First-principles data

1. tetragonal ordered Zr0.75Ti0.25O2 [I-42m, No. 121], (001) in-plane biaxial strain of +0.75%: PBE volume 11.4 Å³ per atom
2. monoclinic ordered Ti0.5Hf0.5GeSi [C2, No. 5]: PBEsol volume 15.6 Å³ per atom
3. tetragonal ordered Hf0.5Zr0.5C [P4/mmm, No. 123]: PBEsol volume 12.5 Å³ per atom
4. trigonal ScCu2GaO4 [P-3m1, No. 164], P = 6 GPa: PBE volume 11.8 Å³ per atom